DFT results

Sn4AuPd2 (R-3m, rhombohedral) by optB86b-vdW -> density of electronic states g(E) within roughly 0.2 eV on either side of the Fermi level 0.348 states/eV per atom
Al5InSb6 (Pm, monoclinic), germanium dopant on an aluminum site (site 3 of 5), 1 in every 10 substituted by PBEsol -> a 7.661 angstrom, lattice constant b 4.408 angstrom, c lattice constant 10.77 angstrom, doped-site bond distance d_avg, averaged over the 4 nearest neighbours 2.735 angstrom, relative change in mean atomic volume 0.524 %
TlAsS2 (P-1), sheet, 1 layer by r²SCAN+rVV10 -> ionization potential 5.13 eV
Mg4Te3S (Cm, monoclinic) by LAK -> conduction-band effective mass 0.30 m₀
Pd3In (Pm-3m), Ru substituting for In, 1 in 8 by HSE06 -> density of electronic states g(E) within roughly 0.4 eV on either side of the Fermi level 0.469 states/eV per atom, degree of spin polarisation around E_F -1.80 %, largest single-site spin moment (m_max) 2.497 μ_B
TiPd8 (I4/mmm) by PBEsol -> min. optical phonon freq. at Γ (imag. as negative) 119.9 1/cm
AuMgSb, (110) film, approximately 11 Å thick, indexed in the ordered unit cell, with Sn on the outermost Mg sites by HSE06 (remark: doubtful) -> vacuum work function 4.34 eV
HfTaW2Si2 (Fmm2), Ti substituting for W, 12.5% Ti by HSE06 -> density of electronic states g(E) within roughly 0.4 eV on either side of the Fermi level 0.486 states/eV per atom
AlAg5, (10-10) film, film thickness ca. 9 Å, Miller–Bravais indices {11-20} in the hexagonal parent, Cu substitution at the outermost Ag positions by vdW-DF3-opt1 -> vacuum work function 4.74 eV
GeHfO3 (R3m, rhombohedral), (11-20)-oriented surface, t_film = 5.8 Å by r²SCAN+D3(BJ) -> surface energy per unit area 0.89 J m⁻²
Ir2Pt (I4/mmm), (100) surface, 5.5 Å film by optB88-vdW -> density of electronic states g(E) within roughly 0.2 eV on either side of the Fermi level 1.649 states/eV per atom
La2Rh (R-3m), (11-20) surface, 10.6 Å film by r2SCAN -> avg. NN distance r_NN 2.763 angstrom, slab thickness d between the centres of the outermost atoms 8.265 angstrom, minimum interatomic distance 2.726 angstrom
CrMgCs2H6 (P-3m1, trigonal) by HSE06 -> bulk modulus 20 GPa
Cr23C6 (Fm-3m, cubic), gold dopant on a chromium site (4-fold site), 1 in every 23 substituted by PET-OMat-S (machine-learned potential) -> substitution energy E_sub 1.49 eV
PbFI (P4/nmm), sheet, 2 layers by r²SCAN+rVV10 -> ionization potential 6.71 eV
Cu5Al2Si (I4/mmm) by HSE06 -> calculated band-gap energy 0.00 eV